{"compound": "IrSi", "space_group": "Pnma", "system": "slip by [010] on (101), between atomic planes 1.69 Å apart, axes b < a < c", "method": "LDA on r2SCAN geometries", "remark": "not checked against measurements", "unstable stacking energy, atoms relaxed laterally as well as along the fault normal [mJ/m²]": 1055}
{"compound": "Pca21-phase HfO2 doped with 6.25% Gd and 3.12% Si (cation-site basis) and containing 1.56% compensating O vacancies (O-site basis)", "system": "stress-free, one quasi-random Hf29Gd2SiO63 cell, uniform polarization reversal with oxygen crossing the cation planes, through Pbcm", "method": "r2SCAN+rVV10", "remark": "this method missed its lab check; real films switch at far lower fields", "ideal coercive field from the steepest point of the switching energy profile, forward [MV/cm]": 20.2, "intrinsic E_c from the steepest slope of the path (backward) [MV/cm]": 22.6}
{"compound": "clean (110) surface of RuAl", "system": "N atom (in C11H22HfN3; bonded to 2 C and Hf; one of 2 alike) of reacted HfCp(NMe2)3 (split into C11H22HfN3 (on Al and Ru) and H (on Ru)), coverage 1.00 per nm²", "method": "r2SCAN+rVV10", "remark": "other products may be lower", "d_min(N–C) [angstrom]": 1.44, "longest N–C bond length [angstrom]": 1.46, "r(N-Hf) [angstrom]": 2.04, "vertical position with respect to the top non-H surface atom prior to adsorption [angstrom]": 3.8}
{"compound": "one cobalt atom on an unsupported 1T-HfSe2 monolayer with two selenium vacancies, one on each side, at the closest possible distance", "system": "where it lands", "method": "r2SCAN+rVV10", "atoms-in-molecules (AIM) charge on Co [e]": -0.80, "shortest Co–Se interatomic distance [angstrom]": 2.37, "shortest Co–Hf interatomic distance [angstrom]": 2.47}